compound; system; method; remark; share of the conduction band edge on O [%]; spin splitting of the conduction band edge (minority minus majority) [eV]
BP (F-43m) with O on 1.56% of the P sites (6.7×10²⁰ cm⁻³); periodic array of neutral dopants, at the undoped r2SCAN lattice, site symmetry 3m, no spin-orbit coupling; r²SCAN; not checked against measurements; 1.8; -0.112